Calculated properties

Crystal & System & Functional & Remark & Surface-normal component of the infrared intensity per cell [km/mol] \\
\hline
hydroxylated α-cristobalite SiO$_2$(101) (single silanols, 4.9 OH/nm²) & band of the Si-O stretch of O bonded to Hf and Si (mixed with the Hf-O stretch of O bonded to Hf and Si; one mode per cell) at the reacting site after the step O-HfCl3* + H2O2 → O-HfCl2(OOH)* + HCl (earlier: HfCl4 binds at O-H and loses Cl as HCl), cell covering 1.6 square nanometres & r2SCAN+rVV10 & not checked against measurements; the product may have lower forms & 350 \\